Simulation summary

Li2HgGa [F-43m] was studied in r2SCAN, where its transparency bandwidth above the lowest plasmon energy equals 0.00 eV, its width of the hyperbolic energy window equals 0.00 eV, its CIELAB chroma C*ab equals 50, its L* equals 63, its CIELAB red–green component equals 50 and its colour coordinate b* equals -7.
HgZn3O4 [C2] was studied in HSE06, where its computed Eg equals 2.17 eV.
Within r2SCAN+rVV10, K3BC2N2 [Imm2] is found to have a minimum optical vibrational frequency of 68 cm-1, a highest phonon frequency at Γ with the non-analytical term correction of 1944 cm-1, a total bandwidth of hyperbolic dispersion of 286 cm-1 and an ω_min of the polar optical modes of 85 cm-1.
Within r2SCAN, monoclinic Cs4PbSF4 [Cm] is found to have a cell volume per atom of 28.7 Å³ per atom.
Within r2SCAN, cubic Lu3MnPd8Sn4 [Pm-3m] is found to have a cell volume per atom of 18.0 Å³ per atom.
rhombohedral Sr3Ge2O4Te3 [R3m] was studied in r2SCAN+rVV10, where its calculated density equals 5.15 g/cm³, its formation energy with respect to competing phases equals -13 meV per atom and its cohesive energy equals 4.75 eV atom⁻¹.
kesterite-type Ag2ZnGeS4 was studied in r2SCAN, where its static k value equals 9.2.
rhombohedral Y2TeF4 [R-3m] was studied in r2SCAN, where its static k value equals 16.8.
Within r2SCAN, at 300 K with vibrations, TbFeC2 [Amm2] is found to have a V(300 K) from r2SCAN with phonon contributions of 12.64 Å³ per atom.
hexagonal CaZnGa [P-6m2] (wavelength: 350, thickness: 10) was studied in PBEsol, where its smallest eigenvalue of the plasma frequency tensor equals 4.19 eV, its principal plasma energy ratio ħω_p,mid/ħω_p,max equals 0.56, its reflectivity at 350 nm equals 48 %, its −ε′/ε″ (350 nm) equals 0.11, its L* equals 82 and its CIELAB red–green component equals 2.
hexagonal LuPdZn [P-62m] was studied in PBE, where its E_f equals -0.73 eV atom⁻¹.
Within r2SCAN, monoclinic TlIn3I4 [Pm] is found to have a calculated density of 5.69 g/cm³, a formation energy with respect to competing phases of 1 meV per atom and a cohesive energy of 2.38 eV atom⁻¹.
rhombohedral Na2Pd3In [R-3m] was studied in r2SCAN, where its G equals 34 GPa and its Young's modulus equals 90 GPa.
hexagonal ScBC [P6_3/mmc] was studied in r2SCAN, where its formation energy with respect to competing phases equals 45 meV per atom and its total density of states (TDOS) at EF equals 0.12 per eV per atom.
Within r2SCAN+rVV10, monoclinic Na2ZrCl6 is found to have a static k value of 7.1.
kesterite Cu2ZnGeS4 [I-4] was studied in r2SCAN+rVV10, where its net spin moment equals 0.00 μB per atom.